Simulation summary

- orthorhombic Ni5Re in Cmmm, no. 65: OFR2 DOS near EF (about ±0.2 eV) 1.017 states/eV per atom
- tetragonal Co2CaSiSb in I4mm, no. 107, +2.4% biaxial strain in the (001) plane: DFT (r2SCAN) DOS near EF (about ±0.2 eV) 0.695 states/eV per atom, strain energy per atom 9.940 meV/atom, average in-plane stress (σxx + σyy)/2 (tensile > 0) 3.757 GPa
- monoclinic VTiS4 in P2/m, no. 10: AM05+SOC DOS near EF (about ±0.2 eV) 0.587 states/eV per atom, maximum site-projected spin moment 0.769 μ_B, largest magnitude of the atomic orbital moment μL 0.016 μ_B
- cubic BeSiB in F-43m, no. 216, on the lattice of BeAlB: AM05 DOS near EF (about ±0.2 eV) 0.364 states/eV per atom, average vF 9.686 10⁵ m/s, free-carrier plasma energy averaged over all directions 9.877 eV, direction-averaged ρλ 5.342 10⁻¹⁶ Ω m²